DFT results

- Sn/W(110), single adatom at a close-packed step: RPBE (remark: the same calculation in r2SCAN+rVV10 missed its lab check on barriers) Ed on the upper terrace (hop mechanism) 0.400 eV, diffusion barrier for hopping along the lower step edge 0.337 eV, step-descent barrier by hopping, from the upper step edge 0.622 eV, EES (hopping), descent saddle relative to terrace saddle 0.424 eV
- a single Ni adatom at an A step (with a square microfacet) of Ti(0001): RPBE (remark: the same calculation in r2SCAN+rVV10 missed its lab check on barriers) Ed on the upper terrace (hop mechanism) 0.177 eV, diffusion barrier for hopping along the lower step edge 0.377 eV, step-descent barrier by hopping, from the upper step edge 1.112 eV, EES (hopping), descent saddle relative to terrace saddle 0.886 eV, activation energy for step descent via the exchange mechanism, starting at the upper edge 0.548 eV, ESB for descent by exchange (descent transition state relative to terrace transition state) 0.322 eV